Calculated properties

YPt2B (P6222), (0001) surface, ending in YPt2 over B and, on the other side, ending in B over YPt2; DFT (r2SCAN); average surface energy 1.86 J m⁻²; average of the principal surface stresses (mean of both faces, tension positive) 0.7 N/m
Bi4Sb3Te (Pm), (001) surface, ending in Bi over 2 Sb and, on the other side, ending in Bi over SbTe; r2SCAN+rVV10; average surface energy 0.52 J m⁻²; average of the principal surface stresses (mean of both faces, tension positive) 0.5 N/m
(100) Ni3Ge2 surface (Pmma), terminated by NiGe2 over 2 Ni and, on the other side, terminated by 2 Ni over NiGe2; DFT (r2SCAN); average surface energy 1.83 J m⁻²; average of the principal surface stresses (mean of both faces, tension positive) 1.4 N/m
(101) Mg3HfRh4 surface (P4/mmm), terminated by half a layer of Rh over MgHf and, on the other side, terminated by half a layer of Rh over 2 Mg; DFT (r2SCAN); average surface energy 2.11 J m⁻²; average of the principal surface stresses (mean of both faces, tension positive) 1.4 N/m
(10-10) SrRh6SiAs3 surface (P-6m2), terminated by 2 As over Rh and, on the other side, terminated by Rh over 2 Rh; DFT (r2SCAN); average surface energy 1.36 J m⁻²; average of the principal surface stresses (mean of both faces, tension positive) 0.2 N/m
(001) ordered AgInSe0.5S1.5 surface (C2), terminated by S over In and, on the other side, terminated by Ag over Se; r2SCAN+rVV10; average surface energy 0.52 J m⁻²; average of the principal surface stresses (mean of both faces, tension positive) 0.1 N/m
(001) ordered Hf0.2Zr0.8Zn surface (P4/mmm), terminated by Zr over Zn, Zr, Zn, Zr, Zn and Hf and, on the other side, terminated by Zn over Zr, Zn and Hf; DFT (r2SCAN); average surface energy 2.03 J m⁻²; average of the principal surface stresses (mean of both faces, tension positive) 2.8 N/m
(10-11) Ta14AuS2 surface (R-3), terminated by Ta over Au and, on the other side, terminated by Ta over Ta and S; DFT (r2SCAN); average surface energy 2.43 J m⁻²; average of the principal surface stresses (mean of both faces, tension positive) 2.5 N/m